We ran r2SCAN+rVV10//rev-vdW-DF2 on the reaction Ru(OH)* → Ru* + OH* on Ru(10-15) (remark: this method puts whole depositions too far uphill) and found that its reaction energy with each species adsorbed separately is -0.05 eV.
When the reaction CH3CHC(C)O* → CH2CHC(C)O* + H* on Mo(321) is calculated with optB88-vdW//rev-vdW-DF2 (remark: not checked against measurements), the reaction energy with each species adsorbed separately is -0.71 eV.